We ran r²SCAN with HSE06 band edges on an interstitial chlorine atom in Ga₇AlAs₈ [F-43m, no. 216] (alloy with an ordered atomic arrangement) (remark: a lower state may be missing) and found that its maximum stable charge state, q_max is 1 e and its lowest stable defect charge state is -1 e.
When B on Ge's site in Ge4SeS3 [P-1] (an ordered alloy, on the 2i site with 2 S + 1 Se neighbours at a mean 2.47 Å) is calculated with DD-RSH-CAM (remark: a lower state may be missing; this method missed its lab check), the maximum stable charge state, q_max is 1 e and the lowest stable defect charge state is -1 e.
When Sb on Se's site in rhombohedral Bi2Se3 [R-3m] (on the 6c site with 3 Bi neighbours at a mean 2.85 Å) is calculated with hybrid DFT (HSE06) (remark: a further charge may be stable; this method missed its lab check), the maximum stable charge state, q_max is 5 e and the lowest stable defect charge state is -1 e.
When Se on Sb's site in zinc-blende GaSb [F-43m] is calculated with hybrid DFT (HSE06) (remark: a further charge may be stable; this method missed its lab check), the maximum stable charge state, q_max is 1 e and the lowest stable defect charge state is 0.00 e.
We ran DD-RSH-CAM on manganese on the bismuth site in tellurobismuthite (Bi₂Te₃) (remark: a further charge may be stable; this method missed its lab check) and found that its maximum stable charge state, q_max is 0.00 e and its lowest stable defect charge state is -1 e.
We ran DD-RSH-CAM on strontium on the hafnium site in HfZrO₄ [P2₁, no. 4] (alloy with an ordered atomic arrangement) (remark: a further charge may be stable) and found that its maximum stable charge state, q_max is 0.00 e and its lowest stable defect charge state is -2 e.